{"compound": "Zr3VIn2C2", "space_group": "#156", "system": "point defect P_C (next to 3 V and 3 Zr), on 1 of 8 sublattice sites", "method": "hybrid DFT (HSE06)", "remark": "doubtful: the cells may be in different spin or electronic states, so their differences needn't come from the stated change", "DOS within ~0.4 eV of EF [states/eV per atom]": 0.298, "net spin magnetic moment per cell [μB]": 2.535}
{"compound": "Fe2Pt4Ni3", "space_group": "#12", "system": "point defect V_Fe^×, 36 atoms/cell", "method": "hybrid DFT (HSE06)", "DOS within ~0.4 eV of EF [states/eV per atom]": 0.328, "near-EF spin polarization [%]": -35.89, "net spin magnetic moment per cell [μB]": 41.27, "maximum site-projected spin moment [μB]": 3.664}